Computed values

At the r2SCAN+rVV10 level, TiCl4 adsorbed on disordered RuO2 layer on Ru(0001), with 3.8 OH per nm² (a model of ruthenium's native oxide) (1.57 nm² cell) (remark: one patch of a glass that a learned potential made; the reference surface relaxed to a lower form) shows a shortest distance from the molecule's Ti to the surface's O of 1.80 Å, a shortest distance from the molecule's Cl to the surface's Ru of 2.44 Å, a shortest distance from the molecule's Cl to the surface's H of 2.07 Å, a maximum Ti-Cl bond elongation upon adsorption of 18 % and a Bader charge of the adsorbate of -0.09 e. According to r2SCAN+rVV10, TiBr4 adsorbed on a-SiO2 with a surface OH coverage of 4.1 per nm² (1.45 nm² supercell) (remark: one patch of a glass that a learned potential made; the reference surface relaxed to a lower form; the slab has a lower form) has a shortest distance from the molecule's Ti to the surface's O of 2.20 Å, a maximum Ti-Br bond elongation upon adsorption of 5 % and a Bader charge of the adsorbate of 0.00 e. At the r2SCAN+rVV10 level, TiCl4 adsorbed on Cu2O(100) with 5.6 bridging OH per nm² (a model of copper's native oxide) (1.43 nm² cell) (remark: includes a rearrangement of the surface) shows a shortest distance from the molecule's Ti to the surface's O of 1.85 Å, a shortest distance from the molecule's Cl to the surface's Cu of 2.24 Å, a shortest distance from the molecule's Cl to the surface's H of 2.26 Å, a maximum Ti-Cl bond elongation upon adsorption of 13 % and a Bader charge of the adsorbate of -0.25 e.